{"formula": "an O vacancy holding one H in amorphous In-Ga oxide (In:Ga = 1:2)", "case": "charge 0, with H bonded to Ga at 1.56 Å, Ga at 2.06 Å, and 2.38 Å from the nearest O", "xc": "r2SCAN", "remark": "a learned potential made the glass", "Bader atomic charge of H [e]": -0.43}
{"formula": "the gas-phase reaction Li(NMe2) → Li + NMe2", "xc": "a collision-limit estimate on PBE0-D3(BJ)", "remark": "not checked against measurements", "log₁₀ of the upper-bound high-pressure-limit rate coefficient in s⁻¹ at 200 °C": -7.3, "log₁₀ of the upper-bound high-pressure-limit rate coefficient in s⁻¹ at 300 °C": -3.1, "log₁₀ of the upper-bound high-pressure-limit rate coefficient in s⁻¹ at 400 °C": -0.2}